PBEsol run on Ba2CuGa7 (C222, #21) finished: density of electronic states g(E) within roughly 0.4 eV on either side of the Fermi level = 0.355 states/eV per atom
MACE-MPA-0 (machine-learned potential) run on TiMo2S6 (Cm, #8), Sb_{Mo} (site 2 of 2), 1 in 6 (remark: doubtful: it includes the strain energy of another functional's geometry) finished: energy of substitution = 4.1 eV
PET-OMat-S (machine-learned potential) run on IrCuAl2 (Fm-3m), Zn substituting for Al, 1 in 16 finished: energy of substitution = 0.7 eV
r²SCAN+rVV10 run on Bi2MnNiO6 (P21/c) finished: calculated max. energy gap near EF = 1.246 eV, calculated E_LUMO − E_HOMO = 1.246 eV
LDA run on HfCrS2Te2 (P2/m) (remark: doubtful: it includes the strain energy of another functional's geometry) finished: enthalpy of formation = -0.7 eV/atom
HSE12 run on YCu7O12 (Im-3, #204), neutral O_{i}, 40-atom cell (remark: doubtful: the cells may be in different spin or electronic states, so their differences needn't come from the stated change) finished: density of electronic states g(E) within roughly 0.4 eV on either side of the Fermi level = 0.124 states/eV per atom
MS1 run on Ga2AlB2P5 (Cm, #8), (010) surface, 5.3 Å film (remark: doubtful: it includes the strain energy of another functional's geometry) finished: specific surface energy = 1.0 J/m^2
HSE12 run on Nb6WPd (I4/mmm, #139), (100) surface, 11.4 Å film finished: calculated VBM–CBM gap = 0.0 eV
r2SCAN run on La2Zn6SiGe (Amm2, #38) finished: speed of sound (shear waves, polycrystal) = 2.899 km s⁻¹, ΘD (elastic) = 357.9 K
r2SCAN run on NiSbO2 (C2221, #20), neutral Ni_{Sb}, 32-atom cell finished: density of electronic states g(E) within roughly 0.4 eV on either side of the Fermi level = 0.123 states/eV per atom, spin polarization around the Fermi energy = -88.12 %, net spin magnetisation per cell = 11.02 Bohr magnetons, highest spin magnetic moment among all atomic sites = 1.503 Bohr magnetons
PBEsol run on Rb2PtAs2 (Cmcm, #63), (100) surface, 9.9 Å film (remark: doubtful) finished: work function = 2.7 eV
HSE06 run on Mg7CoGe6O21 (P-1, #2), close pair (remark: doubtful) finished: calculated max. energy gap near EF = 3.216 eV